Calculated properties

[vdW-DF] chromium fluoride CrF2 (space group P21/c, No. 14), Ag-on-Cr substitution, -1.2% biaxial strain in the (100) plane, 1/12 doping: net spin moment of the cell = 43 μB, largest spin moment on one atom = 3.745 μB
[DFT (PBE)] ordered Na0.5Li0.5BaAs (space group P-62m, No. 189), Se-on-As substitution (next to 6 Ba and 3 Na), 1-in-12 replacement (remark: doubtful: the moment doesn't fit the electron count, so bands are partly filled on this k-mesh): net spin moment of the cell = 0.555 μB, largest spin moment on one atom = 0.007 μB